Computed values

At the HSE06 hybrid DFT level, Cm$_{3}$CdO$_{4}$ in Pm$\bar{3}$m, cubic (remark: not the ground state) shows an incompressibility of 124 GPa.
According to r2SCAN+SOC, BaSrMg12Zn8 in P-6m2 has a mixing energy relative to BaMg$_{6}$Zn$_{4}$ and SrMg$_{6}$Zn$_{4}$ in the P$\bar{6}$m2 structure of -0.228 meV atom⁻¹.
According to DFT (PBEsol), Cd2HgSe2Te in Imm2 has an enthalpy of formation of -0.39 eV per atom.
At the r2SCAN+D3(BJ) level, the point defect Ta$_{Sn}$ (q = 0) (site 2 of 2) in S$_{7}$SeSn$_{2}$Ta$_{2}$ in P3m1, trigonal (calculated in a cell of 48 atoms) shows a density of states within about 0.4 eV of the Fermi energy of 0.345 states/eV per atom.